First-principles data

* Y2Zr4C5ClF (R3m): r2SCAN+rVV10 density 5.68 g/cm³, energy above competing phases 65 meV/atom, cohesive energy 7.10 eV/atom, states at Fermi level 0.11 per eV per atom
* Hg2Ni3O8 (C2/m), (201) slab, on: cation: r2SCAN+U (remark: with the NH3 split) adsorption energy of NH3 on a metal or metalloid ion -1.38 eV
* TlInSb2 (I-42d): r2SCAN+rVV10 volume 35.8 Å³/atom
* NaLi5Ni6Sn6 (P21/m): DFT-r2SCAN shear modulus 29 GPa, Young's modulus 77 GPa